First-principles data

B$_{2}$NbO$_{6}$Rb (Pmn2$_{1}$)
functional: r²SCAN
maximum Pockels coefficient r$_{max}$: 2.23 pm/V
(n³r)_max: 13.0 pm/V
max. EO figure of merit n³r/ε$_{r}$ (ε$_{r}$ parallel to the field): 1.23 pm/V